{"compound": "initially clean Ru(101̄0) surface with O at a coverage of 13.1 × 10¹⁴ cm⁻²", "system": "recoil ejection of O from the surface, oxygen at the very top of the slab, attached through 2 O–Ru bonds, recoiling perpendicularly outward, 0 K, 0.92 nm² cell", "method": "r2SCAN meta-GGA", "mean oxygen-ruthenium bond length to the surface before the kick [angstrom]": 1.91, "atoms-in-molecules (AIM) charge on the kicked O before the impulse [e]": -0.66, "pre-recoil average Bader net charge of the ruthenium atoms bonded to it [e]": 0.71}